barium hexafluoronickelate(IV), slab cut parallel to the (11-20) plane, about 11 Å thick, with Cl for the outermost F by PBEsol+DMFT → largest persistent d-electron local moment in the paramagnet 1.703 Bohr magnetons, largest instantaneous d-shell moment m_inst 1.807 Bohr magnetons, quasiparticle mass enhancement 1.344